Computed values

When an F atom (bonded to 2 W of the surface; one of 2 alike) of reacted hexafluorobutadiene (split into 3 × F (on W) and C4F3 (on W)) on clean W(110) surface (coverage 0.88 per nm²) is calculated with PBEsol ΔSCF on r2SCAN+rVV10 geometries (remark: not checked against measurements; other products may be lower), the core-level F 1s binding-energy shift (relative to F bonded to C in gaseous C4F6, a weighted mean over 6 such atoms, after adding the adsorbate-free surface's work function) is -5.02 eV.
When an F atom (bonded to W) of intact adsorbed WF6 on distorted, bare (100) slab of cubic TaN (coverage 0.65 per nm²) is calculated with PBEsol ΔSCF on r2SCAN+rVV10 geometries (remark: not checked against measurements; the thin slab distorts; the surface is metastable, as it has a lower form; a lower magnetic state wasn't used; the slab is probably too thin, so it may be 0.4 eV off; a bond of the surface opens), the F 1s binding energy shift relative to F bonded to W in gas-phase WF6 (work function of the adsorbate-free surface added) is -6.28 eV.
When an F atom (bonded to S, and to Zr of the surface) of intact adsorbed SF6 on monoclinic ZrO2(-111) hydroxylated to 4.5 bridged OH groups/nm² (coverage 0.75 per nm²) is calculated with PBEsol ΔSCF on r2SCAN+rVV10 geometries (remark: not checked against measurements; less sure, as electrons probably drifted into a level that the hole pulls down), the ΔBE(F 1s) vs. F bonded to S in SF6(g) is -1.24 eV.
We ran r2SCAN ΔSCF on r2SCAN+rVV10 geometries on an F atom (bonded to C; one of 2 alike) of intact adsorbed CHF3 on bare β-Si3N4(0001) (coverage 0.67 per nm²) (remark: not checked against measurements; the surface is metastable, as it has a lower form; at best metastable, as a reacted form is lower; less sure, as electrons probably drifted into a level that the hole pulls down) and found that its ΔBE(F 1s) vs. F bonded to C in CHF3(g) is 0.54 eV and its final-state effect on the F 1s core-electron binding energy shift from F bonded to C in gaseous CHF3 is -1.49 eV.
When an F atom (in C4F6; bonded to C; F-C 1.38 Å; one of 3 alike) of reacted hexafluorobutadiene (turned into C5H3F6 (with CH3 from the slab, on Si)) on α-cristobalite SiO2(101) surface with 2.4 OSi(CH3)3 and 2.4 OH groups per nm² (coverage 0.61 per nm²) is calculated with r2SCAN ΔSCF on r2SCAN+rVV10 geometries (remark: not checked against measurements; one of several forms of this termination; other products may be lower), the F 1s chemical shift referenced to gas-phase C4F6, mean of 6 F bonded to C is -2.75 eV, the initial-state contribution to the F 1s core-level shift relative to F bonded to C in gaseous C4F6, a mean over 6 such atoms is -1.81 eV and the final-state (screening) contribution to the F 1s binding-energy shift relative to F bonded to C in gaseous C4F6, averaged over 6 such atoms is -0.94 eV.
When an F atom (in F5Mo; bonded to Mo, and to Y of the surface) of reacted MoF6 (split into F5Mo (on O and Y) and F (on Y)) on adsorbate-free Y2O3(111) in the bixbyite structure (coverage 0.52 per nm²) is calculated with PBEsol ΔSCF on r2SCAN+rVV10 geometries (remark: not checked against measurements; other products may be lower; less sure, as electrons probably drifted into a level that the hole pulls down), the ΔBE(F 1s) vs. F bonded to Mo in MoF6(g) is -2.82 eV.
When a N_O-F_O pair in hexagonal lanthanum oxide (charge 0, on the O site with 6 La at 2.73 Å and the O site with 4 La at 2.37 to 2.45 Å, atom: F with 6 La at 2.75 to 2.87 Å, 5 O at 3.03 to 3.08 Å and 1 N at 3.18 Å, part of the defect) is calculated with HSE06 ΔSCF on r2SCAN geometries (remark: such values missed their lab check, which had only other elements), the F 1s binding energy minus that of fluorine substituting for oxygen in charge state +1 is -0.19 eV.
We ran r2SCAN ΔSCF on a F_i-V_Ge pair in diamond-cubic germanium [No. 227] (at the measured lattice, charge -3, atom: F with 1 Ge at 1.79 Å, part of the defect) (remark: such values missed their lab check, which had only other elements; one k-point can split like atoms by about 0.3 eV) and found that its F 1s core-level binding energy shift relative to interstitial F in charge state -1 is 1.53 eV, its F 1s BE shift due to initial-state effects, relative to the F_i defect at q = -1 is 1.19 eV and its final-state relaxation contribution to the F 1s BE shift (reference: F interstitial at charge -1) is 0.34 eV.
We ran PBEsol ΔSCF on r2SCAN+rVV10 geometries on an F atom (in C5HF6O2; bonded to C; F-C 1.33 Å; one of 3 alike) of reacted hexafluoroacetylacetone (enol) (split into C5HF6O2 (on Hf) and H (on O)) on monoclinic HfO2(001) after fluorination, with 7.6 F atoms/nm² in bridge sites (coverage 0.95 per nm²) (remark: not checked against measurements; one of several forms of this termination; the surface is metastable, as it has a lower form; other products may be lower) and found that its core-level F 1s binding-energy shift (relative to F bonded to C in gaseous Hhfac, F-C 1.35 Å) is -0.64 eV.
We ran PBEsol ΔSCF on r2SCAN+rVV10 geometries on an F atom (bonded to C; one of 6 alike) of intact adsorbed hexafluoroacetylacetone (enol) on Ru(0001)-p(2×2)-O (θ = 1/4, hcp sites) (coverage 0.99 per nm²) (remark: not checked against measurements) and found that its core-level F 1s binding-energy shift (relative to F bonded to C in gaseous Hhfac, a mean over 6 such atoms, after adding the adsorbate-free surface's work function) is -1.92 eV.
We ran r2SCAN ΔSCF on r2SCAN+rVV10 geometries on an F atom (bonded to C; F-C 1.34 Å; one of 2 alike) of intact adsorbed hexafluoroacetylacetone (enol) on bare TiSi2 (001) substrate (C54 phase) (coverage 0.64 per nm²) (remark: not checked against measurements; the thin slab distorts; the surface is metastable, as it has a lower form) and found that its core-level F 1s binding-energy shift (relative to F bonded to C in gaseous Hhfac, a mean over 3 such atoms, after adding the adsorbate-free surface's work function) is -1.97 eV, its initial-state part of the F 1s shift (relative to F bonded to C in gaseous Hhfac, a mean over 3 such atoms, after adding the adsorbate-free surface's work function) is -0.02 eV and its final-state (screening) part of the F 1s shift (relative to F bonded to C in gaseous Hhfac, a mean over 3 such atoms, after adding the adsorbate-free surface's work function) is -1.95 eV.
When a F_N-Ca_Ga pair in α-gallium nitride (charge -1, atom: F with 2 Ga at 1.88 to 2.11 Å and 1 Ca at 2.14 Å, part of the defect) is calculated with HSE06 ΔSCF on r2SCAN geometries (remark: such values missed their lab check, which had only other elements), the F 1s binding energy minus that of fluorine substituting for nitrogen in charge state +2 is -2.47 eV.
When an F atom (bonded to Pt of the surface; F-surface Pt 2.03 Å) of reacted ClF3 (split into ClF (on Pt) and 2 × F (on Pt)) on clean Pt(111) surface (coverage 0.94 per nm²) is calculated with r2SCAN ΔSCF on r2SCAN+rVV10 geometries (remark: not checked against measurements; other products may be lower), the ΔE_B(F 1s) + Φ(adsorbate-free surface), relative to the average over 3 F bonded to Cl in gaseous ClF3 is -5.44 eV, the initial-state part of the F 1s shift (relative to F bonded to Cl in gaseous ClF3, a mean over 3 such atoms, after adding the adsorbate-free surface's work function) is -1.75 eV and the final-state (screening) part of the F 1s shift (relative to F bonded to Cl in gaseous ClF3, a mean over 3 such atoms, after adding the adsorbate-free surface's work function) is -3.69 eV.
When an F atom (bonded to Si of the surface; F-surface Si 1.60 Å) of reacted ClF3 (split into Cl (on Si), 2 × F (on Si) and Cl2FSi (with Cl2Si from the slab, with no bond to the surface)) on Cl-terminated Si(111) (one Cl per top-layer Si atom) (coverage 0.87 per nm²) is calculated with r2SCAN ΔSCF on r2SCAN+rVV10 geometries (remark: not checked against measurements; other products may be lower), the F 1s chemical shift referenced to gas-phase ClF3, mean of 3 F bonded to Cl is -2.25 eV, the initial-state contribution to the F 1s core-level shift relative to F bonded to Cl in gaseous ClF3, a mean over 3 such atoms is -0.74 eV and the final-state (screening) contribution to the F 1s binding-energy shift relative to F bonded to Cl in gaseous ClF3, averaged over 3 such atoms is -1.51 eV.